Computed values

C14H8Cl5O3PS [#2] by r2SCAN+rVV10 → carbon 2p occupation number per atom 2.7, mean energy of the filled carbon 2p states measured from the valence band edge -5.06 eV, hydrogen 1s occupation number per atom 0.7, mean energy of the filled hydrogen 1s states measured from the valence band edge -5.82 eV, phosphorus 3p occupation number per atom 1.4, mean energy of the filled phosphorus 3p states measured from the valence band edge -6.46 eV